Calculated properties

Compound & Space group & Case & Method & Result \\
\hline
RaBa3Al8O16 & P-31m & - & DFT-r2SCAN & average volume per atom 14.7 A^3/atom \\
EuHf17(CN2)9N17F & P3m1, trigonal & - & DFT-r2SCAN & computed bandgap 0.36 eV \\
Ca2La3Ge3 & P63/mcm & (0001) surface & DFT-r2SCAN & specific surface energy 0.74 J/m² \\
KAl(CN2)2 & P-4n2, tetragonal & (100) facet & DFT-r2SCAN & ionization energy 4.68 eV \\
Y7Bi3O10Cl10 & Pm, monoclinic & - & PBE0 & computed bandgap 5.56 eV \\
OsC2O2I2 & P21/c, monoclinic & - & r2SCAN+rVV10 & mass per unit volume 4.94 g/cm³; ΔE vs. competing phases 12 meV per atom; E_coh per atom 5.21 eV per atom \\
Ca3Sc2Hf5N10 & C2/m, monoclinic & (100) facet & DFT-r2SCAN & work function 1.52 eV \\
TiSi2P2SeS & Pnma, orthorhombic & (100) facet & DFT-r2SCAN & specific surface energy 0.03 J/m² \\
Lu5Cu4Zr10N20 & Cm, monoclinic & - & DFT-r2SCAN & mass per unit volume 7.74 g/cm³; ΔE vs. competing phases 87 meV per atom; E_coh per atom 6.39 eV per atom; DOS at the Fermi level 0.22 per eV per atom \\
SrAl2C2 & I4/mmm, tetragonal & - & DFT-r2SCAN & magnetization M 0.00 Bohr magnetons per atom \\
Y3FeO6 & Cmc21, orthorhombic & - & r2SCANh & formation enthalpy -3.39 eV per atom \\
CuGaSi2P4 & I-42m, tetragonal & - & DFT-r2SCAN & mass per unit volume 3.54 g/cm³; ΔE vs. competing phases 32 meV per atom; E_coh per atom 4.03 eV per atom \\